* rhombohedral Mg5Sb2Si (R-3m): r2SCAN+rVV10 density 3.39 g cm⁻³, formation energy with respect to competing phases 4 meV/atom, cohesive energy Ec 2.81 eV/atom
* wurtzite GaN: DFT-r2SCAN density 6.11 g cm⁻³, formation energy with respect to competing phases -646 meV/atom, cohesive energy Ec 4.47 eV/atom; vs experiment: density = 6.15 g/cm³ (wurtzite, 300 K), cohesive energy = 4.53 eV per atom (wurtzite)
* tetragonal BaTe3Tl4 (P4/ncc): r2SCAN+rVV10 density 7.86 g cm⁻³, cohesive energy Ec 3.17 eV/atom
* cubic CSiTa3V2 (Fd-3m): DFT-PBEsol density 11.82 g cm⁻³, formation energy with respect to competing phases 65 meV/atom, DOS at the Fermi level 0.58 per eV per atom
* orthorhombic AgAlZn2 (Pmm2): DFT-r2SCAN density 7.20 g cm⁻³, formation energy with respect to competing phases 49 meV/atom, cohesive energy Ec 2.34 eV/atom, DOS at the Fermi level 0.23 per eV per atom
* Y2Sc2Zr2BeB11 (Pm), no spin: DFT-r2SCAN density 4.82 g cm⁻³, DOS at the Fermi level 0.284 per eV per atom
* tetragonal Al16Mg5O3 (I4/mmm): DFT-r2SCAN density 2.77 g cm⁻³, formation energy with respect to competing phases 79 meV/atom, cohesive energy Ec 3.77 eV/atom, DOS at the Fermi level 0.31 per eV per atom
* Sr2ZnSb2 (Pm): r2SCAN+rVV10 density 5.19 g cm⁻³, formation energy with respect to competing phases 27 meV/atom, cohesive energy Ec 3.22 eV/atom, DOS at the Fermi level 0.04 per eV per atom
* tetragonal La2MoO6 (I41/acd): DFT-r2SCAN density 5.78 g cm⁻³, formation energy with respect to competing phases -56 meV/atom, cohesive energy Ec 6.57 eV/atom
* triclinic ordered TlPbCuGe0.5Si0.5O4 (P-1): r2SCAN+U density 6.88 g cm⁻³, formation energy with respect to competing phases 47 meV/atom
* orthorhombic BeOsSi (Fdd2): DFT-r2SCAN density 11.10 g cm⁻³, cohesive energy Ec 6.04 eV/atom
* tetragonal FeO (I-4m2): r2SCAN+U density 4.98 g cm⁻³, formation energy with respect to competing phases 69 meV/atom; vs experiment: FeO (cubic, Fm-3m): density = 5700 kg/m³ (298 K)